Simulation summary

With r2SCAN with HSE06 band edges, we obtain for S substituting for O (S(O)) in delta-WO3 (Wyckoff position 2i (0.22, 0.03, 1.01), at the chemical potential limit that most favours the defect) a formation energy with Fermi level at valence band top (charge +1) of -0.44 eV.
Calculations on spinel ZnFe2O4 (Fd-3m) with r2SCANh yield a calculated band gap of 2.27 eV. In the lab, it shows an optical gap of 1.9 eV (spinel, indirect).
With r2SCAN + SOC, we obtain for LaCo2Ni (R3m) a magnetic anisotropy constant of -1.40 MJ/m³ and a magnetic anisotropy energy of -0.31 meV per magnetic atom.
Calculations on azurite (Cu3(CO3)2(OH)2) (evaluated at temperature T = 300 K) with r2SCAN yield a lattice thermal conductivity within one 100 nm grain (a) of 3.0 W/(m K), a lattice thermal conductivity within one 100 nm grain (b) of 2.9 W/(m K) and a lattice thermal conductivity within one 100 nm grain (c) of 3.1 W/(m K).